bare Cu(111) surface, surface Cu atom (bonded to 9 Cu, and to O of the adsorbate; 0.1 Å above the adsorbate-free surface's top heavy atom; one of 6 alike) beside reacted O3 (split into O2 (on Cu) and O (on Cu)), adsorption density 1.14 nm⁻² | r²SCAN+rVV10 (remark: other products may be lower) | shortest Cu–Cu bond 2.47 Å | longest Cu-Cu bond distance 2.60 Å | copper–oxygen bond distance to the adsorbate 1.96 Å